When a 4-atom niobium nucleus on the clean GaAs(110) surface is calculated with r2SCAN+rVV10 (remark: this method missed its lab check; reactions weren't searched for, so a lower one may exist), the energy of the surface-bond-breaking configuration relative to the lowest-energy intact configuration is -2.38 eV.